VN (Fm-3m, cubic), (001)[110] shear loading, all other σij = 0 by RPBE (remark: in r2SCAN the structure is unstable, or nearly so, even before it's strained) => true shear stress τ at γ = 38.5% 29.0 GPa, true shear stress τ at γ = 42% 0.93 GPa
(110) surface of tungsten, initially bare, with 3.5 oxygen atoms added per square nanometer, recoil ejection of W from the surface, one trajectory following a 12.17 eV push of W directly away from the surface along its normal, 10 W-W and 1 W-O bonds holding it, 1.15 Å beneath the uppermost atom, 0.85 nm² cell at 0 K by r²SCAN molecular dynamics => backward pull on the W atom 155.31 fs into the trajectory 1.69 eV/Å, backward pull on the W atom 209.31 fs into the trajectory 0.54 eV/Å, backward pull on the W atom 275.31 fs into the trajectory 0.27 eV/Å
COOH on the Ru(0001) surface at a p-cymene precoverage of 0.6 molecules nm⁻², 1.59 nm² cell, cymene: p-cymene by optB88-vdW//rev-vdW-DF2 (remark: the same calculation in rev-vdW-DF2 missed its lab check on clean surfaces) => reaction energy to form it from the gases H2O, CH4 and H2 0.81 eV
α-Ga2O3 (R-3c), P on O's site, charge +5, P relaxed off the site, like an interstitial beside a vacancy, no free-carrier scattering, 1e20 defects/cm³, averaged over directions by HSE06 (partly with r²SCAN force constants) + T-matrix and Boltzmann transport (remark: the same calculation in r2SCAN missed its lab check on dopants that give free carriers; the defect's scattering is probably a little low) => LTC at 300 K with the defect modelled solely by changes in interatomic force constants 9.29 W/m-K
gas-phase Cl-atom elimination from TiCl4(py), leaving TiCl3(py), py: pyridine by ωB97M-V//ωB97X-D3(BJ) (remark: not checked against measurements) => BDE(0 K) 2.80 eV
gaseous WCl3, name: tungsten trichloride by binary-encounter-Bethe (BEB) theory on G0W0 levels//ωB97X-D3(BJ) (remark: not checked against measurements) => total ionisation cross section σ_ion for 70 eV electrons 15.6 Å², total ionisation cross section σ_ion for 100 eV electrons 14.9 Å², total ionisation cross section σ_ion for 200 eV electrons 11.5 Å², total ionisation cross section σ_ion for 500 eV electrons 6.60 Å², total ionisation cross section σ_ion for 1000 eV electrons 3.96 Å²
W atom dissolved interstitially in amorphous Zr2Al2O7, total charge +3, EF halfway between the band edges, sample mean over cells with the metal at each cell's lowest-energy site by r²SCAN+rVV10 on r²SCAN geometries (remark: not checked against measurements; a learned potential made the glass) => solution energy with respect to elemental bulk W 1.93 eV, solution energy (atomic W reference) -6.42 eV
shorted MIM structure with nickel-terminated NiAl(001) plates and a (001)-oriented P4mm PbZr0.5Ti0.5O3 insulator, 17 cation planes thick, ending in (Zr,Ti)O2, ordered alloy, CsCl-type NiAl strained to fit the film, abrupt single-domain model, planes counted from the interface that the polarization points away from by r²SCAN+rVV10 (remark: not checked against measurements) => mean cation Bader charge q_Bader in cation plane 7 2.46 e, mean cation Bader charge q_Bader in cation plane 8 1.40 e, mean cation Bader charge q_Bader in cation plane 9 2.46 e, mean cation Bader charge q_Bader in cation plane 10 1.40 e, mean cation Bader charge q_Bader in cation plane 11 2.46 e, mean cation Bader charge q_Bader in cation plane 12 1.40 e